Computed values

loellingite FeAs2, neutral point defect H_{i}, 24-atom cell by PBEsol => largest displacement magnitude among host-lattice atoms 0.084 Å